Simulation summary

r2SCAN+rVV10 predicts that VBr<sub>3</sub> (space group Fddd) has an enthalpy of formation of -1.16 eV per atom. In experiments on VBr3 (R-3), the formation enthalpy is -433.5 kJ/mol (298 K). r²SCAN gives PdFe<sub>3</sub> (space group P4/mmm) a net spin moment of 2.23 Bohr magnetons per atom. r²SCAN predicts that CuPt<sub>8</sub>Ni<sub>3</sub> (space group P-3m1) has an enthalpy of formation of -0.14 eV per atom. r²SCAN gives a Ni<sub>2</sub>LaSbP(101) slab (space group P4/nmm) (no spin) a γ<sub>surf</sub> of 1.05 J/m^2.